Simulation summary

Task: estimate the r²SCAN+rVV10 result for Cs₃TmBi₂Se₆ (space group C2/m, monoclinic) (remark: 4f levels left out).
Answer: calculated energy band gap 2.05 eV

Q: What does r2SCAN give for Y₄InSi₃ (space group Pmm2, orthorhombic)?
A: The ε′(633 nm) is 7.5 and the imaginary relative permittivity (2nk) at 633 nm is 12.

Q: What does r²SCAN+rVV10 shifted to the HSE06 gap give for C₁₁H₁₅NO₄ (space group P2₁, monoclinic)?
A: The lowest photon energy with direct absorption coefficient α_dir ≥ 1 μm⁻¹ is 4.49 eV, the calculated absorption onset relative to the band gap is 0.01 eV, the lowest photon energy with direct absorption coefficient α_dir ≥ 10 μm⁻¹ is 4.59 eV, the optical absorption coefficient for vertical transitions at a wavelength of 589 nm is 0.00 per μm and the ideal solar cell efficiency η (thickness L = 0.5 μm, direct absorption) is 0.0 %.

Task: estimate the r2SCAN result for Gd₃Rh₂Ag (space group P4/mmm, tetragonal).
Answer: colour parameter L* 73, redness (a*) 4, CIELAB yellow-blue coordinate b* 4 and CIELAB chroma 6

Task: estimate the r2SCAN result for Y₂PtGa (space group P4/mmm, tetragonal).
Answer: density of states at the Fermi level with spin-orbit coupling 0.46 per eV per atom

Task: estimate the r2SCAN result for Ti₆InSn (space group Amm2, orthorhombic).
Answer: tin 5s occupation number per atom 1.4, centroid of the occupied Sn 5s PDOS (E_F = 0) -8.21 eV, tin 5p occupation number per atom 3.3 and centroid of the occupied Sn 5p PDOS (E_F = 0) -3.01 eV

Task: estimate the r2SCAN result for Cu5Zn4 (space group I4/mmm).
Answer: imaginary part of the dielectric constant due to interband transitions at 0.5 eV 28, imaginary part of the dielectric constant due to interband transitions at 0.75 eV 8.2, imaginary part of the dielectric constant due to interband transitions at 1 eV 4.4, imaginary part of the dielectric constant due to interband transitions at 1.25 eV 1.9, imaginary part of the dielectric constant due to interband transitions at 1.5 eV 1.1 and imaginary part of the dielectric constant due to interband transitions at 2 eV 2.3

Task: estimate the r²SCAN+rVV10 result for BAsO₃ (space group P2₁/c, monoclinic).
Answer: elastic constant C44 45.3 GPa, elastic constant C55 21.0 GPa, elastic constant C66 14.4 GPa, elastic constant C15 -1.7 GPa, elastic constant C25 -3.4 GPa and elastic constant C35 -9.9 GPa

Task: estimate the r2SCAN result for Ni₂FeGe (space group F4̄3m, cubic).
Answer: local magnetic moment on Fe 2.54 Bohr magnetons and local magnetic moment on Ge -0.04 Bohr magnetons

Task: estimate the r2SCAN result for SrCaO2 (space group R-3m).
Answer: V_zz(Sr) -3.46 ×10²¹ V/m², EFG asymmetry parameter η at the Sr site 0.00, size of the Sr NMR quadrupolar coupling C_Q 25.5 MHz, max. NQR freq. (Sr) 4.25 MHz, V_zz(Ca) 1.10 ×10²¹ V/m² and EFG asymmetry parameter η at the Ca site 0.00

Q: What does r²SCAN+rVV10 give for the 119Sn Mössbauer spectrum of LaSnSb₂ (space group P4/mmm, tetragonal)?
A: The isomer shift (IS) at the Sn site relative to CaSnO₃ or SnO₂ is 2.71 mm/s, the ΔE_Q(Sn) is -0.94 mm/s, the V_zz(Sn) is 11.4 ×10²¹ V/m² and the EFG asymmetry parameter η at the Sn site is 0.00.

Q: What does r2SCAN give for ZrPdCuAl (space group P-3m1)?
A: The V_zz(Zr) is -5.25 ×10²¹ V/m², the EFG asymmetry parameter η at the Zr site is 0.00, the size of the Zr NMR quadrupolar coupling C_Q is 22.4 MHz, the max. NQR freq. (Zr) is 6.71 MHz, the V_zz(Pd) is -2.67 ×10²¹ V/m² and the EFG asymmetry parameter η at the Pd site is 0.00.

Task: estimate the r²SCAN+rVV10 result for C₆H₁₈F₄O₂P₂Si (space group P2₁/c, monoclinic).
Answer: size of the O NMR quadrupolar coupling C_Q 7.03 MHz and max. NQR freq. (O) 2.06 MHz

Task: estimate the r2SCAN result for Ta4Nb2Au3C3 (space group C2/c).
Answer: Ta-5d N(E_F) per eV per Ta atom 0.70, Nb-4d N(E_F) per eV per Nb atom 0.80, Au-5d N(E_F) per eV per Au atom 0.16 and C-2p N(E_F) per eV per C atom 0.088

Task: estimate the r2SCAN result for ζ-Ti₄N₃.
Answer: reflectance at a wavelength of 450 nm 49 %, reflectance at a wavelength of 550 nm 55 %, reflectance at a wavelength of 633 nm 61 % and reflectance at a wavelength of 650 nm 62 %

Q: What does r2SCAN give for CaRuRhGe₂ (space group I4̄m2, tetragonal)?
A: The bulk modulus B_0 is 113 GPa.

Task: estimate the r²SCAN+rVV10 result for Rb₂SnCl₄F₂ (space group C2/m, monoclinic).
Answer: energy above hull (E_hull) 34 meV atom⁻¹, atomization energy per atom 3.56 eV per atom, density ρ 3.56 g/cm³ and formation enthalpy with spin-orbit coupling -2.203 eV per atom

Task: estimate the HSE06 result for Cs₂Cu₂CdBr₆ (space group C2/m, monoclinic).
Answer: calculated E_g (direct) 1.81 eV and calculated band gap with SOC 1.80 eV

Task: estimate the r2SCAN result for Mg₅Ir (space group C2/m, monoclinic).
Answer: elastic constant C46 -10.2 GPa

Q: What does r²SCAN+U give for Li2MnP4O12 (space group Pnma)?
A: The magnetization M is 0.00 μB/atom.

Q: What does r2SCAN give for CeIr2Si2 (space group I4/mmm)?
A: The unscreened Drude plasma energy is 1.82 eV, the energy of the lowest-lying plasmon is 16.96 eV, the total solar absorptance of an opaque surface is 48 %, the visible transmittance T_vis at a film thickness of 10 nm is 24 % and the ⟨ε_2^inter⟩ (800–2500 nm) is 33.

Task: estimate the r²SCAN+rVV10 result for C₄H₁₂N₆O₃ (space group P1̄, triclinic).
Answer: nitrogen 2p occupation number per atom 3.5 and band center ε_2p − E_VBM of occupied N states -5.01 eV

Task: estimate the r2SCAN result for MgO (space group P3m1, trigonal).
Answer: energy separation between the two highest valence bands 0.04 eV

Task: estimate the r²SCAN+rVV10 shifted to the HSE06 gap result for SrHg₂Cl₆ (space group C2/m, monoclinic).
Answer: n(589 nm) at 3° from c 1.83, refractive index for 589 nm light polarised parallel to the b-axis 1.89 and refractive index at 589 nm nearly normal to the bc plane 2.02

Q: What does r2SCAN give for Ce₃ON₂ (space group Immm, orthorhombic)?
A: The average QTAIM charge of Ce is 1.67 e, the average QTAIM charge of O is -1.43 e and the average QTAIM charge of N is -1.79 e.

Q: What does r2SCAN give for ordered Mg₀.₇₅Zn₀.₂₅Au (space group P4/mmm, tetragonal)?
A: The ⟨ε_2^inter⟩ (800–2500 nm) is 30.

Q: What does r2SCAN give for WIr8 (space group I4/mmm)?
A: The W-5d N(E_F) per eV per W atom is 0.25 and the Ir-5d N(E_F) per eV per Ir atom is 0.67.

Q: What does r²SCAN+rVV10 give for C₁₃H₁₅NO₆ (space group P1̄, triclinic)?
A: The volume per atom is 9.1 Å³/atom.

Q: What does r2SCAN give for Mg₂NiGa (space group P6₃/mmc, hexagonal)?
A: The nickel 3d occupation number per atom is 9.0, the centroid of the occupied Ni 3d PDOS (E_F = 0) is -1.75 eV, the gallium 4s occupation number per atom is 1.5, the centroid of the occupied Ga 4s PDOS (E_F = 0) is -6.53 eV, the gallium 4p occupation number per atom is 3.2 and the centroid of the occupied Ga 4p PDOS (E_F = 0) is -2.71 eV.

Task: estimate the r2SCAN result for Pd5Au2Sn (space group I4/mmm).
Answer: G 48.4 GPa, elastic modulus (E) 132 GPa, lateral contraction ratio ν 0.37, density ρ 13.5 g/cm³, bulk modulus 168 GPa and elastic anisotropy (universal index) 1.6

Q: What does r2SCAN give for Y₂Pd₂Cu₃ (space group C2/m, monoclinic)?
A: The Y-4d N(E_F) per eV per Y atom is 0.82, the Pd-4d N(E_F) per eV per Pd atom is 0.14 and the Cu-3d N(E_F) per eV per Cu atom is 0.11.

Task: estimate the r²SCAN+rVV10 result for KTlSn2Br6 (space group R3).
Answer: volume per atom 35.3 Å³/atom